Mn2TiO6 [No. 162]; r²SCAN; ρ_calc: 4.96 g/cm^3; decomposition energy (negative if stable): 30 meV atom⁻¹; cohesive energy of the solid: 5.55 eV per atom
Ag3InSb2 [No. 63]; r2SCAN+rVV10; ρ_calc: 8.18 g/cm^3; decomposition energy (negative if stable): 135 meV atom⁻¹; cohesive energy of the solid: 2.89 eV per atom; N(EF): 0.32 per eV per atom
Ni28Si42O [No. 1], no spin; r²SCAN; ρ_calc: 5.20 g/cm^3; cohesive energy of the solid: 5.03 eV per atom; N(EF): 0.257 per eV per atom
ScVB4 [No. 191]; r²SCAN; ρ_calc: 4.39 g/cm^3; decomposition energy (negative if stable): -32 meV atom⁻¹; cohesive energy of the solid: 6.46 eV per atom; N(EF): 0.21 per eV per atom